Computed values

## ordered TiZn0.75Hg0.25 (space group I4/mmm)
r2SCAN meta-GGA results
average DOS within approximately ±0.2 eV of the Fermi level: 0.514 states/eV per atom
spin polarisation near the Fermi level: 16.29 %
highest spin moment of any atom: 0.841 Bohr magnetons

## ordered InSbSe0.5S0.5Te2 (space group P2/m)
rVV10 results
average DOS within approximately ±0.2 eV of the Fermi level: 0.354 states/eV per atom
GH: 14.87 GPa
polycrystalline Young's modulus (Hill): 39.20 GPa
VRH Poisson's ratio: 0.318

## 2H-TaSe2 (space group P63/mmc), +2.25% shear strain between [1-100] and [0001]
rev-vdW-DF2 results
average DOS within approximately ±0.2 eV of the Fermi level: 0.832 states/eV per atom
elastic strain energy: 0.265 meV atom⁻¹
stress in shear: 0.169 GPa

## ScPtCd (space group I4mm), on the lattice of ScPtAu
r2SCAN meta-GGA results
average DOS within approximately ±0.2 eV of the Fermi level: 0.290 states/eV per atom
avg. Fermi velocity vF: 5.907 10⁵ m/s
unscreened plasma energy averaged over polarisation directions: 4.045 eV
ab-plane unscreened plasma frequency: 4.611 eV
c-axis Drude plasma frequency: 2.561 eV
product of resistivity and electron mean free path, averaged over directions: 19.37 10⁻¹⁶ Ω m²

## La2PdCuAl4 (space group Amm2)
r2SCAN+SOC results
average DOS within approximately ±0.2 eV of the Fermi level: 0.389 states/eV per atom

## RuAl (space group P213), cell parameters taken from PtAl
r2SCAN+SOC results
average DOS within approximately ±0.2 eV of the Fermi level: 0.778 states/eV per atom

## TiVNb6 (space group P4/mmm), cell parameters taken from TiVMo6
HSE06 hybrid DFT results
average DOS within approximately ±0.2 eV of the Fermi level: 1.140 states/eV per atom

## YAg2Zn2 (space group I4/mmm), -1.2% (110) biaxial strain
r2SCAN-L results
average DOS within approximately ±0.2 eV of the Fermi level: 0.530 states/eV per atom

## Y2CoNiB2N2 (space group P-4m2)
DFT (PBEsol) results
average DOS within approximately ±0.2 eV of the Fermi level: 0.343 states/eV per atom
GH: 114.9 GPa
polycrystalline Young's modulus (Hill): 290.3 GPa
single-crystal elastic constant C11: 313.6 GPa
single-crystal elastic constant C12: 161.5 GPa
single-crystal elastic constant C13: 126.8 GPa

## Mg2Rh (space group I4/mcm)
N12-SX results
average DOS within approximately ±0.2 eV of the Fermi level: 0.269 states/eV per atom

## RuRh (space group Pmma)
AM05 results
average DOS within approximately ±0.2 eV of the Fermi level: 1.128 states/eV per atom
avg. Fermi velocity vF: 4.050 10⁵ m/s

## MgSc2Pd3 (space group P4/mmm)
AM05 results
remark: doubtful
average DOS within approximately ±0.2 eV of the Fermi level: 0.491 states/eV per atom

## NbAuAl (space group P-6m2), cell parameters taken from HfAuAl
r2SCAN+rVV10 results
average DOS within approximately ±0.2 eV of the Fermi level: 0.547 states/eV per atom
avg. Fermi velocity vF: 2.769 10⁵ m/s
unscreened plasma energy averaged over polarisation directions: 2.642 eV
ab-plane unscreened plasma frequency: 2.465 eV
c-axis Drude plasma frequency: 2.964 eV
product of resistivity and electron mean free path, averaged over directions: 21.51 10⁻¹⁶ Ω m²

## TiTaNbRu3 (space group P4mm)
DFT (PBEsol) results
average DOS within approximately ±0.2 eV of the Fermi level: 0.793 states/eV per atom
GH: 92.33 GPa
polycrystalline Young's modulus (Hill): 246.0 GPa
single-crystal elastic constant C11: 408.1 GPa
single-crystal elastic constant C12: 146.2 GPa
single-crystal elastic constant C13: 187.7 GPa

## Heusler ScPd2Sn (space group Fm-3m)
DFT (PBEsol) results
average DOS within approximately ±0.2 eV of the Fermi level: 0.479 states/eV per atom
avg. Fermi velocity vF: 4.972 10⁵ m/s
unscreened plasma energy averaged over polarisation directions: 4.357 eV
product of resistivity and electron mean free path, averaged over directions: 14.15 10⁻¹⁶ Ω m²

## LaSc2S3 (space group P-3m1)
DFT-LDA results
average DOS within approximately ±0.2 eV of the Fermi level: 0.491 states/eV per atom

## BaAuZnGe2 (space group I4mm)
r2SCAN+SOC results
average DOS within approximately ±0.2 eV of the Fermi level: 0.315 states/eV per atom

## V2MoRe (space group F-43m), on the lattice of V2MoCr
WC results
average DOS within approximately ±0.2 eV of the Fermi level: 0.467 states/eV per atom
avg. Fermi velocity vF: 6.002 10⁵ m/s

## HfZr2Se3Te3 (space group P3m1), at a pressure of 3 GPa
r2SCAN+D3(BJ) results
average DOS within approximately ±0.2 eV of the Fermi level: 0.208 states/eV per atom

## ReB2-type RuB2 (space group P63/mmc), +1% [0001] uniaxial strain
DFT (PBEsol) results
average DOS within approximately ±0.2 eV of the Fermi level: 0.353 states/eV per atom
elastic strain energy: 2.081 meV atom⁻¹
applied uniaxial stress (σ > 0 for tension): 7.556 GPa

## Co7Cu (space group Fm-3m)
r2SCAN meta-GGA results
average DOS within approximately ±0.2 eV of the Fermi level: 0.869 states/eV per atom
spin polarisation near the Fermi level: -68.29 %
highest spin moment of any atom: 1.932 Bohr magnetons

## L12 HfPt3 (space group Pm-3m)
WC results
average DOS within approximately ±0.2 eV of the Fermi level: 0.064 states/eV per atom

## Ru2Ni (space group I4/mmm), cell parameters taken from Ru2Pt
r2SCAN-L results
average DOS within approximately ±0.2 eV of the Fermi level: 1.318 states/eV per atom
avg. Fermi velocity vF: 3.571 10⁵ m/s

## Nb3Ti2Mo4 (space group P-3m1), on the lattice of Nb3W2Mo4
SCAN results
remark: doubtful
average DOS within approximately ±0.2 eV of the Fermi level: 1.040 states/eV per atom